Calculated properties

Compound, Symmetry, Theory, Result
matlockite (PbFCl), -, GLLB-SC, electron effective mass 0.47 m_e
In2Te5, I4/m, revPBE, computed band gap 1.1 eV